First-principles data

With r2SCAN meta-GGA, we obtain for MnRh4Ir (space group Cmmm) a mean atomic volume of 13.7 Å^3/atom.

Calculations on C₁₅H₉NO₆ (space group P1̄, No. 2) with r2SCAN+rVV10 yield a formation energy from the elements of -0.24 eV/atom.

With r2SCAN meta-GGA, we obtain for CaAu₄Al₄ (space group P4₂/nmc, No. 137) a magnitude of the Al quadrupole coupling constant of 3.26 MHz and a highest NQR transition frequency for Al of 0.940 MHz.

With r2SCAN meta-GGA, we obtain for Y₈CoAl₃ (space group P6₃mc, No. 186) a compression modulus of 55 GPa.